Calculations on orthorhombic Mn2TiS4 [Imma] with r²SCAN yield a titanium electric field gradient (Vzz) of 1.14 ×10²¹ V/m², a η of the EFG at Ti of 0.22, a Ti quadrupolar coupling constant CQ (absolute value) of 6.81 MHz and a highest zero-field quadrupole resonance frequency of the Ti nuclei of 1.45 MHz.